## nitrogen ad-atom on a free-standing GaS sheet one layer thick
dielectric-dependent range-separated hybrid r2SCAN results
q at EF = E_VBM + Eg/2: 0.00 e
upper limit of the stable charge-state range: 1 e
q_min (stable charge states): -1 e

## trigonal Te, phosphorus interstitial (P_i), using elemental reference phases for the atomic chemical potentials
HSE06 results
remark: an unsure finite-size correction; a lower state may be missing; not checked against measurements
lowest-formation-energy charge state at midgap: 1 e
formation energy at the VBM for charge state +3: 1.97 eV

## W on Te's site in free-standing monolayer 2H-MoTe2
HSE06 results
q at EF = E_VBM + Eg/2: 0.00 e
upper limit of the stable charge-state range: 1 e
q_min (stable charge states): -1 e

## P_S in free-standing monolayer 2H-WS2 under 2% biaxial compressive strain
r2SCAN+rVV10 results
q at EF = E_VBM + Eg/2: -1 e

## Si_Sn in a puckered SnS single layer without substrate
rev-vdW-DF2 results
q at EF = E_VBM + Eg/2: 0.00 e

## vacancy of Sn beside an adatom of H in free-standing monolayer 1T-SnS2
r2SCAN+rVV10 results
q at EF = E_VBM + Eg/2: 1 e

## an adatom of S on free-standing monolayer 1T-PtSe2
rev-vdW-DF2 results
q at EF = E_VBM + Eg/2: 0.00 e

## Mo on N's site in free-standing monolayer h-BN
HSE06 results
q at EF = E_VBM + Eg/2: 0.00 e
upper limit of the stable charge-state range: 1 e
q_min (stable charge states): -1 e

## Se on S's site in free-standing monolayer GeS (puckered)
dielectric-dependent range-separated hybrid r2SCAN results
q at EF = E_VBM + Eg/2: 0.00 e
only stable charge state: 0.00 e